DFT results

Formula; Case; Theory; Remark; Result
zincblende Si0.5Ge0.5; missing Si atom complexed with P at the Si position, alloy with ordered site occupancy, spin-only moment 1 μ_B at charge state 0, 2 μ_B at charge state -1; HISS; "the spin is unsure; the same atoms are lower as another defect; other motions may carry the capture; such barriers missed their lab check, and real ones can be far lower"; Marcus activation energy for electron capture by the defect in charge state 0 0.28 eV
Si; substitutional Zn complexed with substitutional Zn, net spin moment: 1 μB for charge -1, 0 μB for charge -2; DD-r2SCAN; "other motions may carry the capture; such barriers missed their lab check, and real ones can be far lower"; Marcus hole-capture barrier, q = -2 1.61 eV
GaP; missing P atom, net spin moment: 0 μB for charge +1, 1 μB for charge 0; HSE06 hybrid DFT; "one charge is never the lowest (negative U); such barriers missed their lab check, and real ones can be far lower"; "Marcus activation energy for electron capture by the defect in charge state +1 0.17 eV; Marcus hole-capture barrier, q = 0 0.47 eV"
baddeleyite-type HfO2; F interstitial defect complexed with Ca at the Hf position, overall spin moment 1 μB when the defect charge is -2, 0 μB when it is -3, metastable arrangement when it is -2; HISS; "one charge is never the lowest (negative U); the host also self-traps holes; such barriers missed their lab check, and real ones can be far lower"; Marcus hole-capture barrier, q = -3 0.06 eV